As-doped Σ9 (114)[1-10] symmetric tilt grain boundary in bcc Mo, one solute atom per 0.84 nm² by PBEsol (remark: only its sign in r2SCAN was checked against measurements) -> Rice-Wang change in work of separation per solute atom, solute at its most stable site on either fracture surface (negative if embrittling) -1.57 eV